Simulation summary

compound; system; theory; remark; shortest Cu_ads–Cu_surf distance [Å]; shortest Cu–Al bond length between adsorbate and surface [Å]
Cu(dmap)2 adsorbed on Al-terminated θ-CuAl2(001); dmap: 1-dimethylamino-2-propoxide; rev-vdW-DF2; a bond is so stretched that an adsorbate may be little more than its pieces; 2.37; 2.55